Computed values

| crystal | case | functional | remark | initial-state Ga 1s binding energy relative to the average for gallium in the defect-free film [eV] | Ga 1s BE shift (initial state only, same atom, defective minus pristine) [eV] |
|---|---|---|---|---|---|
| amorphous InGaZnO<sub>4</sub> | Ga atom (bonded to 4 O; 3.59 Å from the defect) at an O vacancy holding one H (charge +1; as H on metal; the missing O was bonded to 1 In and 3 Zn; nearest metals Zn at 1.9 Å, Zn at 2.0 Å, In at 2.0 Å, Zn at 2.8 Å and Zn at 3.3 Å) | DFT-r2SCAN | not checked against measurements; a learned potential made the glass; includes a lasting rearrangement of the glass; without the cell's charged background, about 0.2 eV higher per unit of positive charge; with the core hole its sign may differ | -0.19 | 0.04 |
| amorphous In-Ga mixed oxide with a molar In-to-Ga ratio of 1:1 | Ga atom (bonded to 5 O; 3.44 Å from the defect) at interstitial H (charge -1; as H on metal; nearest metals In at 1.8 Å, Ga at 2.1 Å, In at 2.3 Å, Ga at 3.3 Å and In at 3.4 Å) | DFT-r2SCAN | not checked against measurements; a learned potential made the glass; usually not the lowest form at this charge; without the cell's charged background, about 0.2 eV higher per unit of positive charge; with the core hole its sign may differ | -0.14 | -0.10 |